Within r2SCAN molecular dynamics, one impact of a neutral 25 eV Ar atom on Si(111):H (one H per top Si atom) after exchange of 5.2 H per nm² for Cl (incident along the surface normal, on a trajectory passing 1.16 Å from the Cl atom 2.0 Å above the top and 1.16 Å from the Si atom 0.1 Å below the top, substrate at 0 K) (remark: one trajectory, not a mean) is found to have a largest depth attained by Ar along the inward normal from the uppermost host atom (negative above it) of -0.92 Å, a smallest projectile–Cl internuclear distance during the collision of 1.80 Å, a smallest projectile–H internuclear distance during the collision of 2.29 Å, a smallest projectile–Si internuclear distance during the collision of 2.07 Å, a max. recoil KE of any Si slab atom of 2.00 eV and a max. recoil KE of any Cl slab atom of 8.05 eV.
Within DFT (r2SCAN), C_B–S_N in zinc-blende boron nitride (lowest-energy configuration for each charge state) (remark: the pair may not be bound; not checked against measurements) is found to have a relaxation volume at charge +2, Fermi level at the top of the valence band of 8.7 Å³, a ΔV_rel (q = +2, E_F = E_C) of 9.7 Å³, a ∂E^f/∂ε_biax, (001) plane, tensile ε > 0, q = +2, E_F = VBM of -333 meV/% and a dE_f/dε (uniaxial stress ∥ [110], tensile ε > 0, q = +2, E_F = E_VBM) of -168 meV/%.
Within r2SCAN+rVV10, the ligand transfer F* + Zn(CH3)2 → CH3* + ZnF(CH3), which hands CH3 to a top Hf atom (originally bonded to 6 F) on amorphous-phase HfF4 (periodic surface cell, 1.39 nm² in area) (remark: one site of one small amorphous model) is found to have a bond distance of the new C–Hf bond in the final state of 2.17 Å.
Mn_Al substitutional defect in the Al core of a 60° full dislocation in aluminium arsenide (#216) (Burgers vector 1/2⟨110⟩, line along ⟨110⟩, glide plane (111), core structure: glide set, with a 5/7 ring and a single period, one defect per 16.1 Å of line) was studied in DFT (r2SCAN), where its shortest bond length of Mn at the dislocation core in the -1 charge state equals 2.55 Å, its net atomic charge of Mn at the dislocation core from Löwdin population analysis, charge state -1 equals 1.10 e, its Hirshfeld-projected atomic moment of manganese at the dislocation core for defect charge -1 equals 4.49 μ_B, its separation between the most favourable binding site and the centre of the dislocation core in charge state -1 equals 3.0 Å and its percentage excess in Voronoi volume, in the pristine core, at its preferred site in charge state -1 equals 8.4 %.